First-principles data

α-cristobalite SiO2(101) with 4.9 single silanols per nm², reaction O-GaMe2* + glycol → O-GaMe(OCH2CH2OH)* + CH4 (co-reactant's ligand exchange; following O-H* + GaMe3 → O-GaMe2* + CH4; the grafted Ga is bonded to one O and one OH of the surface), 1.63 nm² cell; HSE06-D3(BJ)//r2SCAN+rVV10 with a ωB97M-V cluster correction (remark: r2SCAN+rVV10 missed its lab check on barriers); barrier height ΔE‡ referenced to the adsorbed reactant state 1.52 eV; energy of the activated complex with the isolated reactants taken as zero 0.32 eV; reverse energy barrier from the product state before desorption 1.33 eV
β-Si3N4(10-10) with NH2 and NH coverages of 4.5 and 4.5 nm⁻², etch step (*N)SiF3 + HF(g) → *NH + SiF4(g) (HF breaking the last Si-N back bond; once the site has reacted with 2 HF; the site also has a dative bond to *NH2), cell area 1.32 nm²; RPBE//r2SCAN+rVV10 (remark: r2SCAN+rVV10 missed its lab check on barriers); ΔE‡ relative to the adsorbed reactants 1.31 eV; transition-state energy minus the sum of the isolated reactant energies 0.83 eV; backward activation energy E_a,b (adsorbed products as reference) 1.97 eV